Simulation summary

[DFT-PBE] tetragonal Nb-Ag compound NbAg (P4/nmm, tetragonal): volume per atom = 18.3 Å^3/atom